First-principles data

[HSE06] CaHfSiGeO7 in P1: calculated band gap = 6.4 eV
[HSE06] Hf2TlC in P63/mmc: calculated band gap = 0.0 eV